Relaxed structures from a DFT study of these cases:
- an O vacancy with added F near the interface of amorphous HfO2 on amorphous Al2O3
- an O vacancy near the interface of amorphous HfO2 on amorphous Al2O3

They can include metastable forms and reference structures, such as a clean host or a free molecule. Learned potentials proposed many of the starting structures, and made any amorphous part.

A periodic cell (Al52FHf40O158, charge +1), relaxed in r2SCAN:
251
Lattice="11 0 0 0 11 0 0 0 23.3476" pbc="T T T"
O 0.747 4.503 0.144
Hf 0.033 6.533 0.232
Hf 1.192 9.486 0.294
O 2.426 0.152 0.519
Hf 4.695 2.322 0.45
O 9.672 3.062 0.515
O 3.764 5.44 0.503
O 7.1 7.246 0.666
Hf 8.156 1.831 0.825
Hf 4.527 9.995 0.923
O 1.76 7.574 1.137
Hf 8.06 8.942 1.107
O 10.046 8.202 1.165
O 4.415 7.832 1.265
O 8.578 10.974 1.503
O 7.489 4.962 1.596
O 0.998 1.915 1.683
Hf 5.372 5.83 1.815
O 6.301 9.821 1.811
O 4.387 1.172 2.009
O 5.064 3.776 1.979
O 10.187 5.615 2.022
Hf 0.038 3.731 2.123
O 0.942 9.778 2.341
O 7.037 1.759 2.638
O 3.475 9.919 2.628
Hf 2.369 0.707 2.752
Hf 2.856 7.989 2.898
O 1.635 4.395 2.996
Hf 10.67 8.302 3.154
O 8.429 9.016 3.185
Hf 8.438 5.242 3.339
O 3.883 6.319 3.255
Hf 7.338 10.88 3.403
O 9.513 3.445 3.521
O 6.591 6.428 3.505
Hf 5.274 2.656 3.683
O 1.214 7.126 3.686
O 3.49 1.82 4.151
O 9.431 6.935 4.173
O 1.265 0.828 4.434
O 7.038 3.947 4.375
O 8.946 0.515 4.5
Hf 2.515 5.205 4.503
O 4.455 4.304 4.624
Hf 7.462 7.908 4.731
O 3.016 8.869 4.847
O 6.332 9.681 4.758
O 10.775 9.124 4.969
O 6.441 1.507 5.141
Hf 8.383 2.461 5.056
Hf 10.775 0.08 5.488
O 1.917 3.526 5.539
Hf 5.826 5.47 5.609
O 3.197 7.639 5.641
O 7.803 5.978 5.709
O 5.769 7.483 5.892
O 4.157 0.194 6.104
Hf 2.636 1.613 6.094
O 10.056 5.045 6.126
O 1.311 6.004 6.069
Hf 10.483 7.138 6.094
Hf 4.646 9.191 6.133
O 10.266 2.046 6.173
O 8.587 8.549 6.228
O 1.402 0.002 6.836
F 3.867 5.625 6.779
O 8.09 3.135 6.909
O 4.356 2.789 6.978
Hf 0.662 4.109 7.006
Hf 5.623 1.197 7.202
O 0.839 8.216 7.341
O 9.885 10.612 7.412
O 7.699 0.789 7.539
O 6.306 4.992 7.516
Hf 8.449 5.061 7.515
Hf 7.928 9.801 7.581
Hf 2.435 7.05 7.707
O 5.882 10.038 7.654
O 1.621 2.41 7.82
O 9.582 6.878 7.87
O 3.69 8.707 7.96
Hf 9.4 1.78 8.09
O 10.067 3.787 8.417
O 1.55 5.299 8.384
Hf 0.621 9.976 8.406
Hf 4.885 4.033 8.636
O 3.874 0.763 8.668
O 5.99 2.355 8.924
O 10.985 0.823 9.37
O 4.159 5.897 9.388
O 8.374 9.204 9.368
Hf 4.272 9.927 9.512
Hf 2.23 1.662 9.617
O 8.373 5.453 9.557
O 3.2 3.506 9.683
O 2.111 10.351 9.786
O 2.103 7.305 9.854
Hf 9.424 7.311 9.882
O 10.949 8.71 9.933
O 8.853 2.173 10.004
O 5.803 8.463 10.066
Hf 2.193 5.247 10.29
O 5.895 10.947 10.41
Hf 9.594 4.037 10.537
O 0.801 3.79 10.556
O 5.64 3.979 10.798
Hf 5.626 1.89 10.881
Hf 4.616 7.101 10.929
O 10.529 6.04 11.019
Hf 7.274 9.602 11.089
O 3.74 1.47 11.235
O 3.608 8.893 11.241
Hf 10.202 0.841 11.313
Hf 1.495 8.872 11.361
O 8.395 7.861 11.516
O 1.304 1.447 11.582
O 8.261 0.268 11.786
O 3.191 5.987 12.001
O 10.187 2.693 12.121
O 8.274 4.411 12.073
Al 6.543 4.705 12.085
O 6.189 6.458 12.057
O 10.989 10.114 12.119
Al 0.896 3.173 12.228
Al 2.76 1.198 12.726
O 6.489 2.079 12.707
Al 10.747 6.258 12.783
O 1.104 7.448 12.843
Al 7.514 7.314 13.004
O 6.839 9.076 13.012
O 0.661 4.767 13.106
O 2.138 10.454 13.227
Al 8.136 1.32 13.35
O 2.267 2.901 13.361
O 4.278 0.621 13.626
O 9.079 6.318 13.58
Al 2.733 6.615 13.634
O 9.839 0.725 13.692
O 6.589 4.554 13.878
Al 0.352 10.662 13.89
Al 8.382 4.523 14.004
O 3.55 8.19 14.001
Al 5.638 1.535 14.196
O 8.645 2.79 14.318
Al 3.594 10.013 14.265
O 7.028 0.461 14.54
O 4.378 5.844 14.47
Al 1.535 4.09 14.681
Al 6.836 9.696 14.681
O 6.759 7.282 14.754
O 0.881 1.197 14.896
Al 10.238 2.105 14.93
Al 4.898 7.509 15.02
Al 5.379 4.584 15.141
O 1.956 5.841 15.078
O 10.832 9.624 15.222
O 10.845 3.803 15.35
O 5.183 9.482 15.312
O 5.226 2.763 15.42
O 8.232 9.163 15.628
O 8.432 5.183 15.811
O 3.108 10.837 15.776
Al 8.211 7.288 15.904
Al 2.209 1.355 16.04
O 2.422 3.205 15.99
O 9.984 7.061 16.22
O 9.671 1.198 16.342
Al 10.262 5.176 16.442
Al 9.327 10.401 16.368
Al 0.058 8.437 16.509
O 4.285 7.306 16.68
Al 2.312 6.261 16.815
O 5.852 4.881 16.884
Al 4.343 10.301 17.013
Al 5.528 2.368 17.191
O 1.627 7.915 17.154
Al 7.636 4.659 17.34
O 0.755 5.487 17.347
O 5.352 0.687 17.426
O 7.263 2.843 17.378
O 7.35 7.163 17.488
Al 8.534 1.649 17.578
O 10.35 9.673 17.646
O 8.024 10.973 17.619
O 2.517 1.555 17.748
Al 2.55 3.393 17.782
Al 5.6 7.604 17.808
O 3.206 5.169 17.927
O 9.612 4.387 17.958
O 5.493 9.312 18.029
O 2.946 10.074 18.194
O 4.428 3.154 18.43
Al 4.922 4.968 18.465
Al 2.109 8.66 18.682
Al 6.812 10.296 18.671
O 1.183 3.525 18.953
Al 0.18 5.02 19.015
O 7.623 5.131 19.079
Al 2.693 0.508 19.245
O 9.139 2.059 19.154
O 5.332 6.576 19.181
Al 10.691 10.371 19.242
Al 7.986 7.003 19.276
O 0.859 0.631 19.543
O 9.697 6.942 19.528
O 7.589 8.892 19.507
Al 8.828 3.852 19.599
O 0.694 8.998 19.699
O 1.103 6.261 19.944
O 3.07 7.912 19.922
O 6.702 0.446 20.108
Al 1.007 2.292 20.203
O 2.759 1.98 20.304
O 5.37 4.437 20.284
Al 3.987 3.206 20.385
O 9.453 10.782 20.408
Al 8.269 1.285 20.546
Al 0 7.565 20.456
O 3.804 10.647 20.524
O 10.283 4.241 20.551
Al 2.684 6.3 20.743
O 7.863 3.059 20.897
Al 5.731 6.097 20.984
O 7.261 7.001 21.022
O 2.983 4.528 21.103
Al 3.985 8.896 21.118
Al 7.234 8.745 21.219
Al 5.288 0.334 21.265
O 5.076 2.259 21.434
O 5.65 9.388 21.609
Al 6.394 3.505 21.656
O 4.324 6.969 21.699
O 0.478 2.401 21.912
O 0.076 8.093 22.18
Al 9.532 10.627 22.151
O 8.462 1.008 22.33
Al 10.373 3.855 22.342
O 6.381 5.115 22.435
O 1.932 6.336 22.4
O 8.384 9.304 22.458
O 9.435 5.537 22.728
O 3.091 8.962 22.741
Al 2.501 4.561 22.878
O 0.067 10.955 22.91
O 5.191 0.435 23.047
O 2.822 2.803 23.231
Al 1.36 1.549 23.282
O 6.628 2.749 23.321
Al 7.774 5.736 23.339
Al 3.323 7.141 23.303

A periodic cell (Al52FHf40O158, charge +2, net moment 1 μB), relaxed in r2SCAN:
251
Lattice="11 0 0 0 11 0 0 0 23.3476" pbc="T T T"
Al 7.824 5.729 0.04
O 0.788 4.518 0.138
Hf 0.078 6.549 0.244
Hf 1.221 9.508 0.314
O 2.443 0.171 0.512
Hf 4.707 2.318 0.475
O 9.689 3.081 0.523
O 3.835 5.437 0.458
O 7.162 7.268 0.627
Hf 8.175 1.847 0.827
Hf 4.561 10.01 0.946
O 1.784 7.59 1.135
O 10.097 8.225 1.149
Hf 8.115 8.95 1.096
O 4.464 7.826 1.269
O 8.611 10.992 1.467
O 7.486 5.003 1.65
O 1.021 1.936 1.688
Hf 5.382 5.823 1.822
O 6.344 9.822 1.806
O 4.41 1.14 2.008
O 5.063 3.767 2.011
O 10.225 5.653 2.025
Hf 0.077 3.766 2.147
O 0.93 9.825 2.332
O 7.064 1.773 2.633
O 3.461 9.909 2.607
Hf 2.375 0.704 2.755
Hf 2.941 7.946 2.923
O 1.678 4.411 2.985
Hf 10.745 8.28 3.142
O 3.897 6.223 3.19
O 8.5 9.042 3.165
Hf 8.442 5.252 3.408
Hf 7.38 10.894 3.381
O 9.552 3.488 3.554
O 6.547 6.508 3.57
Hf 5.309 2.685 3.728
O 1.286 7.122 3.701
O 3.515 1.826 4.157
O 9.478 6.949 4.189
O 7.064 3.943 4.345
O 1.286 0.804 4.445
O 8.988 0.534 4.478
Hf 2.563 5.169 4.548
O 4.49 4.312 4.728
Hf 7.562 7.966 4.736
O 3.339 8.65 4.798
O 6.407 9.722 4.754
O 10.88 9.123 4.946
O 6.471 1.506 5.141
Hf 8.397 2.471 5.054
Hf 10.783 0.062 5.478
O 1.85 3.483 5.515
Hf 5.747 5.691 5.59
O 7.797 5.967 5.664
O 3.782 6.775 5.868
O 4.186 0.149 6.115
Hf 2.657 1.615 6.089
O 1.328 5.988 6.066
Hf 10.502 7.16 6.122
Hf 4.697 9.167 6.142
O 10.268 2.043 6.187
O 10.049 5.063 6.164
O 6.097 7.691 6.178
O 8.747 8.609 6.183
O 1.434 -0.001 6.853
O 8.06 3.13 6.914
O 4.338 2.669 6.951
Hf 0.654 4.112 7.026
Hf 5.664 1.165 7.17
F 3.427 4.931 7.208
O 0.908 8.167 7.327
O 9.93 10.574 7.428
O 7.744 0.735 7.501
O 6.187 5.061 7.467
Hf 8.398 5.057 7.481
Hf 2.534 6.907 7.608
Hf 7.935 9.746 7.569
O 1.617 2.424 7.836
O 5.88 10.075 7.761
O 9.509 6.909 7.865
O 3.623 8.692 7.891
Hf 9.426 1.742 8.075
O 10.037 3.761 8.413
Hf 0.69 9.925 8.361
O 1.287 5.444 8.478
Hf 4.781 4.025 8.553
O 3.859 0.768 8.744
O 5.96 2.368 8.882
O 3.934 6.057 9.33
O 0 0.794 9.377
O 8.41 9.215 9.382
O 8.347 5.434 9.545
Hf 4.269 9.897 9.462
Hf 2.187 1.659 9.634
O 3.129 3.573 9.688
O 2.108 10.337 9.821
Hf 9.396 7.27 9.873
O 1.925 7.429 9.926
O 8.846 2.131 9.996
O 5.812 8.428 10.049
O 0.001 8.611 9.955
Hf 2.051 5.233 10.3
Hf 9.553 4.002 10.509
O 5.81 10.923 10.509
O 0.754 3.706 10.552
Hf 5.551 1.904 10.818
O 5.566 4.033 10.75
Hf 4.646 7.061 10.932
O 10.541 5.99 11.001
Hf 7.256 9.598 11.077
O 3.605 8.807 11.202
Hf 10.164 0.838 11.288
O 3.672 1.567 11.258
Hf 1.487 8.942 11.444
O 8.384 7.844 11.511
O 1.247 1.416 11.624
O 8.231 0.263 11.784
O 3.122 6.025 11.957
O 10.13 2.678 12.136
O 8.237 4.391 12.055
Al 6.506 4.663 12.066
O 6.191 6.426 12.07
O 10.92 10.105 12.124
Al 0.842 3.144 12.243
Al 2.717 1.214 12.734
O 6.44 2.111 12.651
Al 10.716 6.251 12.766
O 1.056 7.453 12.866
Al 7.498 7.303 12.994
O 6.817 9.058 13.002
O 0.627 4.757 13.097
O 2.101 10.424 13.205
Al 8.101 1.335 13.319
O 2.228 2.909 13.371
O 4.229 0.618 13.61
O 9.055 6.3 13.569
Al 2.68 6.624 13.615
O 9.784 0.716 13.716
O 6.552 4.537 13.871
Al 0.298 10.673 13.884
Al 8.349 4.517 13.966
O 3.517 8.192 13.99
Al 5.591 1.553 14.137
O 8.603 2.794 14.318
Al 3.564 10.011 14.259
O 4.324 5.843 14.431
O 6.975 0.484 14.498
Al 1.498 4.09 14.675
O 6.73 7.262 14.75
Al 6.805 9.723 14.65
O 0.854 1.203 14.87
Al 10.197 2.109 14.919
Al 4.871 7.504 14.996
Al 5.311 4.572 15.093
O 1.905 5.845 15.074
O 10.807 9.639 15.23
O 5.158 9.486 15.3
O 5.166 2.753 15.394
O 10.801 3.819 15.362
O 8.204 9.18 15.591
O 8.418 5.178 15.794
O 3.079 10.835 15.767
Al 8.178 7.329 15.88
Al 2.176 1.354 16.027
O 2.373 3.21 15.989
O 9.948 7.09 16.203
O 9.665 1.212 16.347
Al 9.314 10.409 16.343
Al 10.227 5.236 16.397
Al 0.04 8.458 16.518
O 4.275 7.302 16.659
O 5.804 4.89 16.839
Al 2.255 6.262 16.802
Al 4.324 10.285 16.998
Al 5.47 2.341 17.159
Al 7.543 4.599 17.221
O 1.606 7.918 17.155
O 7.215 2.822 17.328
O 5.327 0.668 17.442
O 0.68 5.514 17.365
Al 8.489 1.63 17.549
O 7.353 7.192 17.484
O 10.319 9.688 17.649
O 7.978 10.97 17.558
O 2.499 1.556 17.732
Al 2.505 3.384 17.781
Al 5.586 7.601 17.785
O 3.147 5.166 17.895
O 9.549 4.428 17.986
O 5.483 9.3 18.031
O 2.939 10.081 18.184
O 4.407 3.169 18.398
Al 4.853 4.975 18.411
Al 6.782 10.326 18.644
Al 2.117 8.664 18.681
O 1.126 3.542 18.941
O 7.757 5.101 18.964
O 9.119 2.045 19.115
Al 0.187 5.093 19.069
O 5.33 6.54 19.134
Al 2.705 0.518 19.239
Al 8.07 7.155 19.21
Al 10.703 10.395 19.24
O 0.877 0.647 19.548
O 9.769 6.915 19.478
O 7.665 8.966 19.476
Al 8.876 3.775 19.634
O 0.699 9.013 19.684
O 3.104 7.937 19.911
O 1.157 6.291 19.957
O 6.702 0.472 20.076
Al 1.031 2.306 20.208
O 5.476 4.431 20.222
O 2.784 2.021 20.259
Al 4.041 3.214 20.364
O 9.475 10.813 20.41
Al 8.27 1.266 20.542
Al 0.037 7.584 20.466
O 3.813 10.675 20.516
O 10.291 4.266 20.558
Al 2.744 6.332 20.752
O 7.881 3.05 20.893
O 7.288 7.023 20.883
Al 5.771 6.104 20.959
O 3.066 4.556 21.071
Al 4.01 8.923 21.115
Al 7.271 8.765 21.192
Al 5.304 0.351 21.261
O 5.107 2.275 21.425
O 5.687 9.41 21.545
Al 6.426 3.511 21.676
O 4.375 6.986 21.676
O 0.499 2.425 21.909
O 0.105 8.092 22.171
Al 9.552 10.652 22.161
O 8.458 1.017 22.323
Al 10.403 3.879 22.37
O 6.467 5.144 22.393
O 1.987 6.343 22.397
O 8.419 9.308 22.43
O 9.468 5.542 22.734
O 3.142 8.972 22.744
Al 2.546 4.571 22.865
O 0.094 10.972 22.9
O 5.213 0.439 23.038
O 2.851 2.812 23.211
Al 1.374 1.563 23.291
O 6.635 2.78 23.335
Al 3.369 7.156 23.304

A periodic cell (Al52FHf40O158, charge +2, net moment 1 μB), relaxed in r2SCAN:
251
Lattice="11 0 0 0 11 0 0 0 23.3476" pbc="T T T"
O 0.741 4.492 0.132
Hf 0.021 6.514 0.202
Hf 1.182 9.458 0.269
Hf 4.693 2.316 0.442
O 2.43 0.124 0.55
O 9.673 3.054 0.511
O 3.762 5.432 0.485
O 7.088 7.245 0.657
Hf 8.156 1.83 0.819
Hf 4.523 10.006 0.941
O 1.755 7.532 1.097
Hf 8.055 8.932 1.103
O 4.393 7.843 1.235
O 10.05 8.201 1.159
O 8.573 10.972 1.527
O 7.494 4.954 1.552
O 0.994 1.893 1.688
Hf 5.366 5.823 1.791
O 6.299 9.816 1.82
O 4.394 1.159 2.008
O 5.067 3.775 1.979
O 10.193 5.621 2.012
Hf 0.041 3.715 2.103
O 0.999 9.691 2.343
O 7.048 1.769 2.657
O 3.518 9.901 2.716
Hf 2.387 0.699 2.755
Hf 2.829 7.983 2.804
O 1.648 4.375 2.96
O 3.867 6.325 3.212
Hf 10.658 8.254 3.15
O 8.425 8.995 3.188
Hf 8.438 5.242 3.277
Hf 7.365 10.887 3.387
O 9.514 3.451 3.509
O 6.614 6.423 3.48
Hf 5.278 2.67 3.688
O 1.222 7.093 3.664
O 3.488 1.845 4.146
O 9.416 6.918 4.189
O 1.276 0.816 4.428
O 7.053 3.982 4.387
O 8.949 0.52 4.51
Hf 2.505 5.208 4.458
O 4.449 4.326 4.621
Hf 7.444 7.895 4.723
O 6.358 9.706 4.79
O 3.051 8.628 4.937
O 10.796 9.114 4.962
Hf 8.388 2.479 5.057
O 6.437 1.552 5.171
Hf 10.783 0.084 5.484
O 1.895 3.548 5.534
Hf 5.823 5.45 5.643
O 3.094 7.432 5.584
O 7.762 6.058 5.794
O 5.617 7.469 5.782
O 4.163 0.217 6.076
Hf 2.63 1.649 6.093
O 1.342 6.053 6.084
Hf 10.483 7.184 6.124
O 10.277 2.056 6.169
O 10.081 5.104 6.152
O 8.572 8.577 6.213
Hf 4.75 9.309 6.163
O 1.414 0.02 6.831
O 8.111 3.174 6.903
F 3.875 5.569 6.871
O 4.351 2.813 6.977
Hf 0.666 4.122 7.028
Hf 5.635 1.255 7.224
O 0.886 8.226 7.363
O 9.907 10.621 7.41
Hf 8.452 5.096 7.541
O 7.713 0.821 7.555
O 6.309 5.001 7.556
Hf 7.98 9.833 7.591
O 5.915 10.068 7.654
O 1.626 2.432 7.821
Hf 2.462 7.03 7.82
O 9.578 6.934 7.89
O 3.715 8.715 7.907
Hf 9.419 1.806 8.094
O 10.072 3.804 8.421
O 1.525 5.3 8.425
Hf 0.646 9.989 8.416
O 3.881 0.772 8.65
Hf 4.855 4.075 8.654
O 5.982 2.393 8.927
O 10.997 0.839 9.371
O 4.119 5.94 9.398
O 8.383 9.227 9.38
Hf 4.274 9.936 9.516
Hf 2.225 1.678 9.63
O 8.392 5.477 9.573
O 3.182 3.533 9.71
O 2.13 10.365 9.786
O 2.084 7.32 9.877
Hf 9.445 7.335 9.905
O 10.958 8.743 9.946
O 8.859 2.186 10.004
O 5.797 8.474 10.054
Hf 2.151 5.251 10.351
O 5.886 10.961 10.402
O 0.791 3.759 10.556
Hf 9.594 4.042 10.55
O 5.623 4.004 10.8
Hf 5.62 1.907 10.885
O 10.569 6.043 11.016
Hf 4.621 7.116 10.954
Hf 7.266 9.614 11.095
O 3.735 1.474 11.227
O 3.614 8.906 11.242
Hf 10.193 0.846 11.32
Hf 1.495 8.901 11.401
O 8.407 7.88 11.527
O 1.301 1.437 11.587
O 8.248 0.282 11.782
O 3.196 5.995 12.011
O 10.182 2.694 12.135
O 8.271 4.412 12.071
Al 6.541 4.715 12.09
O 6.201 6.471 12.058
O 10.977 10.121 12.13
Al 0.893 3.158 12.238
Al 2.76 1.194 12.727
O 6.478 2.09 12.706
Al 10.758 6.261 12.79
O 1.108 7.458 12.849
Al 7.524 7.322 13.013
O 6.833 9.082 13.012
O 0.688 4.772 13.083
O 2.135 10.44 13.214
Al 8.127 1.326 13.356
O 2.272 2.895 13.359
O 4.275 0.617 13.618
O 9.088 6.314 13.572
Al 2.745 6.613 13.649
O 9.829 0.727 13.691
O 6.589 4.563 13.878
Al 0.343 10.668 13.899
Al 8.38 4.526 14.011
O 3.56 8.19 13.993
Al 5.628 1.538 14.197
O 8.634 2.792 14.321
Al 3.595 10.009 14.264
O 7.019 0.466 14.536
O 4.38 5.849 14.47
Al 1.54 4.088 14.68
Al 6.835 9.702 14.684
O 6.765 7.285 14.753
O 0.877 1.198 14.888
Al 10.23 2.108 14.929
Al 4.905 7.513 15.025
Al 5.379 4.587 15.141
O 1.956 5.838 15.078
O 10.828 9.625 15.223
O 10.84 3.81 15.326
O 5.181 9.483 15.313
O 5.219 2.769 15.414
O 8.229 9.166 15.629
O 8.43 5.184 15.811
O 3.102 10.833 15.769
Al 8.209 7.294 15.914
Al 2.204 1.35 16.039
O 2.417 3.201 15.987
O 9.982 7.06 16.216
O 9.667 1.198 16.341
Al 10.257 5.175 16.436
Al 9.327 10.4 16.371
Al 0.057 8.434 16.506
O 4.29 7.306 16.681
Al 2.307 6.256 16.817
O 5.853 4.88 16.883
Al 4.344 10.3 17.008
O 1.625 7.909 17.147
Al 5.525 2.368 17.183
Al 7.636 4.654 17.34
O 0.752 5.475 17.338
O 5.347 0.689 17.408
O 7.26 2.841 17.375
O 7.349 7.163 17.493
Al 8.528 1.645 17.578
O 10.348 9.667 17.645
O 8.025 10.966 17.626
O 2.511 1.55 17.744
Al 2.549 3.388 17.779
Al 5.6 7.606 17.812
O 3.204 5.168 17.93
O 9.61 4.379 17.952
O 5.494 9.314 18.032
O 2.947 10.071 18.187
O 4.423 3.149 18.423
Al 4.921 4.965 18.459
Al 2.11 8.657 18.672
Al 6.819 10.284 18.679
O 1.184 3.517 18.95
Al 0.178 5.006 19.004
O 7.624 5.125 19.082
Al 2.691 0.502 19.239
O 9.131 2.054 19.155
O 5.339 6.57 19.183
Al 10.692 10.367 19.238
Al 7.981 6.992 19.281
O 0.858 0.625 19.541
O 9.69 6.938 19.529
O 7.58 8.875 19.521
Al 8.827 3.845 19.598
O 0.698 8.995 19.695
O 1.099 6.254 19.923
O 3.072 7.902 19.906
O 6.703 0.438 20.114
Al 1.009 2.284 20.199
O 2.761 1.969 20.302
O 5.376 4.423 20.273
Al 3.99 3.192 20.371
Al 0.001 7.56 20.439
O 9.453 10.775 20.407
Al 8.269 1.279 20.548
O 10.287 4.229 20.544
O 3.804 10.639 20.518
Al 2.681 6.285 20.713
O 7.873 3.056 20.912
Al 5.724 6.085 20.975
O 7.264 6.982 21.048
O 2.987 4.515 21.089
Al 3.979 8.889 21.105
Al 7.227 8.731 21.231
Al 5.285 0.322 21.264
O 5.073 2.251 21.439
Al 6.389 3.495 21.649
O 5.644 9.379 21.617
O 4.32 6.963 21.685
O 0.478 2.385 21.912
Al 9.538 10.618 22.145
O 0.072 8.089 22.169
O 8.466 0.996 22.337
Al 10.369 3.836 22.326
O 6.35 5.102 22.436
O 1.924 6.317 22.371
O 8.384 9.3 22.464
O 9.427 5.526 22.711
O 3.066 8.955 22.72
Al 2.497 4.548 22.859
O 0.07 10.949 22.916
O 5.185 0.426 23.05
O 2.816 2.788 23.233
Al 1.359 1.528 23.284
O 6.626 2.739 23.322
Al 7.758 5.747 23.291
Al 3.318 7.127 23.263
